First-principles data

According to r2SCAN, gold diffusion via vacancies in platinum dialuminide (space group Fm-3m) (Al-site substitutional–vacancy pair, vacancy also on the Al site) has a Bader atomic charge of gold in the transition-state configuration of -0.96 e, a transition-state gold magnetic moment of 0 μ_B, a saddle-point relaxation volume of -5.9 Å³, a closest Au-Al contact in the saddle-point configuration of 2.63 Å and a closest Au-Pt contact in the saddle-point configuration of 2.83 Å.
According to r2SCAN, migration of the gold interstitial in tantalum hemicarbide (space group P-3m1) has a Bader atomic charge of gold in the transition-state configuration of -1.72 e, a transition-state gold magnetic moment of 0 μ_B, a saddle-point relaxation volume of 26.1 Å³ and a closest Au-Ta contact in the saddle-point configuration of 2.39 Å.
According to r2SCAN, an excess Au atom in non-crystalline Ru50Zr50 (relaxed from the largest voids, site-averaged) (remark: a learned potential made the glass) has a Bader charge of Au at the transition state of the easiest hop of -1.39 e, an Au Bader volume in the transition state for the lowest-barrier migration hop of 24.6 Å³, a m_Au at the transition state (TS) of the lowest-barrier hop of 0 μ_B and a NN distance of Au (saddle point, lowest-barrier hop) of 2.64 Å.
According to r2SCAN+rVV10, one Au atom on free-standing pristine monolayer 1T-HfSe2 (at its deepest site) has a net Bader charge of Au of -0.23 e.
According to r2SCAN, a single additional Au atom in nickel monosilicide (space group Pnma) (in a Ni site, the original Ni pushed off it) has an Au Bader charge of -0.91 e, an atomic magnetic moment of gold of 0 μ_B, a defect relaxation volume of 22.2 Å³, a nearest Au–Si separation of 2.40 Å and a nearest Au–Ni separation of 2.54 Å.